{"compound": "Sr5Sb3F(001) surface", "space_group": "I4/mcm", "system": "terminated by a half layer of SbF over 2 Sr, from the bulk band edges", "method": "r2SCAN+rVV10", "valence band maximum below the vacuum level [eV]": 3.98}
{"compound": "Ca3N2", "space_group": "R-3c", "system": "calcium self-interstitial", "method": "r2SCAN with HSE06 band edges", "remark": "further charges may be stable", "(2+/+) charge transition level above the VBM [eV]": 1.64, "(2+/+) charge transition level below the CBM [eV]": 0.07, "(+/0) charge transition level above the VBM [eV]": 1.70, "donor ionization energy (+/0) [eV]": 0.02}
{"compound": "Cr3RhTe8", "space_group": "R-3m", "method": "r2SCAN+rVV10", "net magnetic moment of the monolayer [μB per formula unit]": 7.55, "overall nucleus-to-nucleus thickness of the 2D sheet [angstrom]": 3.38, "monolayer strain on release from the crystal [%]": -2.9, "layer-to-layer distance in the crystal [angstrom]": 6.40, "shortest interlayer contact distance d_min [angstrom]": 3.89}
{"compound": "Zn3Se2S", "space_group": "Cc", "system": "fluorine atom occupying a selenium lattice site, 4a site at (0.38, 0.25, 0.63)", "method": "r2SCAN with HSE06 band edges", "no-phonon line energy for hole trapping by the defect in charge state -1 [eV]": 1.71, "structural relaxation energy after a defect of charge -1 captures a hole [eV]": 0.68, "average vibrational quantum for hole capture by a center of charge -1 [meV]": 23, "lower limit on the Huang–Rhys factor for hole capture by a center of charge -1": 29.8, "classical barrier for nonradiative hole capture in charge state -1 [eV]": 0.39, "emission peak energy for radiative hole capture in charge state -1 [eV]": 1.03}
{"compound": "SrIrGe3(001) surface", "space_group": "I4mm", "system": "terminated by Ir over 2 Ge", "method": "r2SCAN", "work function φ [eV]": 4.92}
{"compound": "Ag2Cd3P10", "space_group": "R3m", "system": "germanium atom occupying a phosphorus lattice site, 3a site at (0, 0, 0.53)", "method": "r2SCAN with HSE06 band edges", "photoluminescence linewidth at 300 K for recombination of a conduction-band electron with the defect in charge state 0 [eV]": 0.23}
{"compound": "BaTe2", "space_group": "Pnma", "system": "(210) surface, ending in Ba over 2 Te, from the bulk band edges", "method": "HSE06", "valence band maximum below the vacuum level [eV]": 4.33}
{"compound": "Heusler Ru2TiSn", "space_group": "Fm-3m", "system": "antimony atom occupying a tin lattice site, Δμ at the growth limit of lowest defect ΔHf", "method": "r2SCAN with HSE06 band edges", "remark": "further charges may be stable", "formation energy with the Fermi level at midgap [eV]": 0.28}